Simulation summary

We ran GGA-PBEsol on Se incorporated on the N sublattice in Hf6N2O (P-31m) (1-in-6 replacement) and found that its density of states within about 0.4 eV of the Fermi level is 0.612 states/eV per atom. We ran r²SCAN on Ti2TaW2Mo4 (C2/m) and found that its density of states within about 0.2 eV of the Fermi level is 0.726 states/eV per atom.